Compound	Space group	System	Method	Remark	Result
an extra F atom in amorphous Hf41Si11N48	-	in one cell, at the most stable site, with nearby atoms Hf 2.07, Hf 2.18, N 2.77 Å away, without zero-point energy	RPBE on rescaled r²SCAN geometries	not checked against measurements; a most stable site has a host atom moved to another place, and a lower one may have been missed; a learned potential made the glass	solution energy at the most stable site (per atom, from F2 gas) -4.49 eV
In-Ga-Zn oxide (amorphous, 3:2:1 metal atomic ratio)	-	O atom (bonded to 2 Ga and 1 Zn; 3.80 Å from the defect) at interstitial H (charge +1; as a hydroxyl; nearest metals In at 2.6 Å, In at 2.6 Å, Ga at 2.6 Å, Ga at 2.7 Å and In at 3.0 Å)	HSE06 on r²SCAN geometries	such values missed their lab check; a learned potential made the glass	quadrupole coupling C_Q of ¹⁷O 5.12 MHz
Si2N2O	Cmc21	B on Si's site next to P on Si's site, charge -1, spin 1/2, about C1 symmetry, nucleus: O with 1 Si at 1.63 Å and 1 P at 1.65 Å, 1.65 Å from the atom with the most spin	PBEsol on HSE06 geometries	this charge is never the stable one	isotropic ¹⁷O hyperfine coupling a -124 MHz; axial ¹⁷O hyperfine coupling b (A∥ = a + 2b) -13.9 MHz; quadrupole coupling eQVzz/h of ¹⁷O -6.77 MHz; net spin on the atom (in its Voronoi cell) 0.109 electrons
Ir(100): cyclo[CCCH2CH2CCCHCH]* → cyclo[CCCH2CHCCCHCH]* + H*	-	-	RPBE//rev-vdW-DF2	not checked against measurements	reaction energy (each species adsorbed separately) 0.04 eV
amorphous In-Ga mixed oxide with a molar In-to-Ga ratio of 1:2	-	Ga atom (bonded to 4 O; 3.88 Å from the defect) at an O vacancy (charge 0; the missing O was bonded to 3 Ga; nearest metals Ga at 1.5 Å, In at 2.2 Å, Ga at 2.8 Å, Ga at 2.9 Å and Ga at 3.4 Å)	HSE06 on r²SCAN geometries	such values missed their lab check; a learned potential made the glass	quadrupole coupling C_Q of ⁷¹Ga 24.1 MHz
germanium (100) surface (2×1) whose dimers each carry one hydrogen atom and one OH group, with all the groups on the same side of the row	-	surface Ge atom (bonded to 3 Ge, and to Cl of the adsorbate; 1.7 Å below the adsorbate-free surface's top heavy atom) beside reacted Cl2 (split into Cl (on Ge) and Cl (with no bond to the surface)), at a coverage of 0.78/nm²	r²SCAN on r²SCAN+rVV10 geometries	other products may be lower	Bader charge of Ge (ground state) 0.44 e; Bader charge of Ge (with the core hole, counting its charge) 0.19 e
bare (0001) surface of α-Al2O3	-	Cl atom (bonded to Al of the surface) of reacted SiMe2Cl2 (split into C2H6ClSi (on O) and Cl (on Al)), at a coverage of 0.73/nm²	r²SCAN+rVV10	other products may be lower	bond length Cl-Al (to the surface) 2.15 Å; height above the adsorbate-free surface's top heavy atom 2.6 Å
reactant complex of the gas-phase ligand exchange MoOCl3 + Al(N(CH3)2)3 → MoO(N(CH3)2)Cl2 + Al(N(CH3)2)2Cl	-	doublet state	ωB97X-D3(BJ)	-	Al-Cl distance (bond that the reaction forms) 3.99 Å; Al-Cl Mayer bond order (bond that the reaction forms) 0.00
interstitial H in the near-interface region of the SiO2/GaN(1-100) system	-	within amorphous SiO2, 1.9 Å off interface 2, attached to 1 O in charge state q = +1, to 1 Si in charge state q = -1	HSE06 hybrid DFT	one site in one model; its depth differs with its charge; this method missed its lab check	transition level above valence band of GaN (+1/-1) 3.12 eV; transition level below conduction band of GaN (+1/-1) 0.10 eV; transition level above valence band of amorphous SiO2 (+1/-1) 4.32 eV; transition level below conduction band of amorphous SiO2 (+1/-1) 3.15 eV
hafnium oxide	-	O recoil, baddeleyite structure, monoclinic angle β = 99°, a < b < c, 0 K, cell size 192 atoms, knock-on atom 3-coordinated by hafnium, initial kinetic energy 24.8 eV, directed about 3° from [001] and 69° from one of its outward bond vectors, recoil axis offset 1.0 Å from the oxygen atom 2.6 Å ahead, single simulation	r²SCAN molecular dynamics	may be off, as a trajectory didn't conserve energy well	potential energy over the perfect crystal's (at 311.49 fs) 13.20 eV; potential energy over the perfect crystal's (at 468.99 fs) 11.07 eV; potential energy over the perfect crystal's (at 701.48 fs) 8.69 eV
cobalt	P63/mmc	tensile axis ∥ [0001], all other σij = 0	DFT (PBEsol)	past the first instability in PBEsol	distance between the Co-Co neighbours that the load stretches most (at 27.5% tensile strain) 2.878 Å; distance between the Co-Co neighbours that the load stretches most (at 30% tensile strain) 2.921 Å; distance between the Co-Co neighbours that the load stretches most (at 32.5% tensile strain) 2.964 Å; distance between the Co-Co neighbours that the load stretches most (at 35% tensile strain) 3.007 Å
niobium nitride	P-6m2	Bi_N	r2SCAN meta-GGA	-	Bader charge of Bi -0.59 e; magnetic moment of Bi 0 μB; relaxation volume 24.3 Å³; shortest Bi-Nb distance 2.48 Å; shortest Bi-N distance 2.97 Å
initially bare Si(100), with buckled dimers (p(2×2)), then modified (added H: 1.7 per nm²)	-	recoil ejection of H from the surface, kick along the outward normal to the H atom, which has 1 H-Si bond to the surface and is outermost, 1.18 nm² cell at 0 K	HSE06 on r²SCAN geometries	the same calculation in r2SCAN missed its lab check on differences between elements' cohesive energies	frozen-atom removal energy (to take neutral H far away with every atom frozen) 3.48 eV
gas-phase reaction Si(CH3)3(N(CH3)2) + HBr → SiBr(CH3)2(N(CH3)2) + CH4	-	-	ωB97X-D3(BJ)	-	reaction entropy at 298 K and 1 bar -10.8 J/(mol K); zero-point contribution to the reaction enthalpy 10.2 kJ/mol
amorphous In-Zn oxide (In:Zn = 1:2)	-	Zn atom (bonded to 4 O; 2.42 Å from the defect) at interstitial H (charge -1; as H on metal; nearest metals Zn at 1.6 Å, In at 2.2 Å, Zn at 2.4 Å, In at 3.1 Å and Zn at 3.1 Å)	r2SCAN meta-GGA	not checked against measurements; a learned potential made the glass; usually not the lowest form at this charge; without the cell's charged background, about 0.2 eV higher per unit of positive charge; with the core hole its sign may differ	initial-state Zn 1s binding-energy shift (relative to its element's mean in the defect-free film) 0.12 eV; initial-state Zn 1s binding-energy shift (relative to the same atom without the defect) 0.10 eV
the reaction Ni(CH2CHCH2)(CH2CHCH)* → Ni(CH2CHCH2)* + CH2CHCH* on Al-terminated NiAl(100)	-	-	RPBE//rev-vdW-DF2	-	activation barrier from the adsorbed reactant 0.59 eV
the reaction Co(CH3C(O)CC(CH3)O)(acac)* → Co(acac)* + CH3C(O)CC(CH3)O* on Co/Si-terminated CoSi2(110)	-	acac: acetylacetonate	rev-vdW-DF2	this method puts whole depositions too far uphill; the surface itself rearranges	reaction energy (each species adsorbed separately) -1.98 eV
monoclinic cobalt monogermanide	C2/m	(111) surface orientation, [1-10] transport direction, no grain boundaries, purely diffuse surface scattering	r²SCAN + a Boltzmann size-effect model	not checked against measurements; its bulk resistivity comes from a calculation that missed its lab check	square-wire resistivity at 295 K (5 nm wide) 130 μΩ cm; square-wire resistivity at 295 K (10 nm wide) 87.1 μΩ cm; square-wire resistivity at 295 K (20 nm wide) 65.6 μΩ cm
monoclinic (P21/c) Hf0.5Zr0.5O2 with Sr on 6.25% of the cation sites and Ta on 12.5% of the cation sites	-	stress-free, one quasi-random Hf13Zr13Ta4Sr2O64 cell	HSE06 hybrid DFT	not checked against measurements	calculated band gap (counting any defect levels) 5.2 eV
clean rutile-type GeO2(110)	-	etch step *Ge + *OH + HCl(g) → *Ge-Cl + H2O(g) (HCl turning OH into H2O; once the site has reacted with 1 HCl), 1.07 nm² surface cell	HSE06-D3(BJ)//r²SCAN+rVV10	not checked against measurements; sensitive to the slab's thickness	adsorption energy before reaction (negative if bound) -0.55 eV; reaction energy (from the separated reactants to the separated products) 1.43 eV; reaction energy (from the separated reactants to the separated products, at the best site found) 0.50 eV; reaction energy (from the separated reactants to the adsorbed products, before desorption) -0.64 eV
wurtzite ZnS doped with 41.7% Cd on the cation sites	-	zero stress, one Zn28Cd20S48 special quasirandom structure (SQS)	DFT-LDA	the same calculation in HSE06 missed its lab check	calculated band gap (counting any defect levels) 1.6 eV
zincblende gallium arsenide	-	vacancy-assisted diffusion of substitutional S on As sites, path: the lowest for long-range travel, charge -2	DFT (PBEsol)	a rival form or path lies close; the same calculation in r2SCAN missed its lab check	migration volume (positive if pressure raises the barrier) -10.3 Å³; slope of the migration barrier with tensile biaxial strain in the (001) plane (minimum over orientations) -30 meV/%; slope of the migration barrier with tensile biaxial strain in the (001) plane (maximum over orientations) 118 meV/%; slope of the migration barrier with tensile strain under uniaxial stress along [110] (minimum over orientations) -89 meV/%; slope of the migration barrier with tensile strain under uniaxial stress along [110] (maximum over orientations) 145 meV/%
amorphous Ta3N5	-	reaction Ta-N + HBr → Ta-Br + H-N of one molecule with one Ta-N bond, at one 2.06 Å bond picked for a low transition state, with the attacked Ta bonded to 6 N, and the leaving N to 3 Ta at angles of 103° and 119° to the bond	PBE0-D3(BJ) on r²SCAN+rVV10 geometries	a learned potential made the glass	calculated gap of the cell at Γ (before the molecule comes) 3.05 eV
3C-silicon carbide	-	I_C, charge state +1, free-carrier scattering neglected, defect concentration 1 × 10²⁰ cm⁻³	PBEsol (partly with r²SCAN force constants) + T-matrix and Boltzmann transport	the same calculation in r2SCAN missed its lab check on dopants that give free carriers; the defect's scattering is probably a little low; may not be converged in the phonon mesh; from a small supercell, whose images affect the defect strongly	lattice thermal conductivity at 300 K (free paths limited by boundaries to 20 nm) 28.6 W/(m K); lattice thermal conductivity at 300 K (free paths limited by boundaries to 100 nm) 60.5 W/(m K); lattice thermal conductivity at 300 K (free paths limited by boundaries to 1000 nm) 92.2 W/(m K)